DFT results

At the r2SCAN+rVV10 level, an antiparallel bilayer of CdI2-type ZnI2 with its upper layer shifted 1/6 of the cell's long diagonal from AbC CbA stacking (sites lettered from the bottom, anions in capitals, AbC AcB is at 1/3) (remark: not checked against measurements) shows an energy relative to AbC AcB stacking of 40.82 meV per unit cell, an interlayer spacing between the facing atomic planes of 3.925 Å and an electrostatic potential step (vacuum above minus below) of 1.7 mV.

According to rev-vdW-DF2, a bilayer of BiTeI (I-Bi-Te from the bottom) on BiTeI (Te-Bi-I from the bottom) midway between AbC AcB and AbC BaC stacking (stacking listed bottom to top, anions in uppercase) (remark: not checked against measurements; sensitive to the choice of valence shells) has an energy relative to AbC AcB stacking of 17.82 meV per unit cell and an interlayer spacing between the facing atomic planes of 3.424 Å.

According to rev-vdW-DF2, a ZrSSe/SnS$_{2}$ van der Waals bilayer in AbC CbA stacking, upper ZrSSe layer with S facing SnS$_{2}$, Se facing vacuum and Zr in between (atomic planes listed from the bottom, A/B/C for anions, layers strained to share one in-plane unit cell) (remark: not checked against measurements; sensitive to the choice of valence shells) has an energy relative to AbC AcB stacking of 62.47 meV per unit cell and an interlayer spacing between the facing atomic planes of 3.543 Å.

According to HSE06-D3(BJ) on r2SCAN+rVV10 geometries, a bilayer of PtSSe (Se-Pt-S from the bottom) on ZrS$_{2}$ in AbC BaC stacking (atomic planes listed from the bottom, A/B/C for anions, layers strained to share one in-plane unit cell) (remark: not checked against measurements; sensitive to the layer spacing, which this method didn't relax) has an energy relative to AbC AcB stacking of 20.83 meV per unit cell.

At the r2SCAN+rVV10 level, a bilayer of SnSSe (Se-Sn-S from the bottom) on PtSe$_{2}$ in AbC BaC stacking (atomic planes listed from the bottom, A/B/C for anions, layers strained to share one in-plane unit cell) (remark: not checked against measurements) shows an energy relative to AbC AcB stacking of -6.47 meV per unit cell, an interlayer spacing between the facing atomic planes of 3.146 Å, an electrostatic potential step (vacuum above minus below) of -268.7 mV, an interlayer shear mode of rigid layers of 14.4 cm-1, an interlayer breathing mode of rigid layers of 27.2 cm-1 and an electron transfer from the lower layer to the upper of -0.35 ×10¹² cm⁻².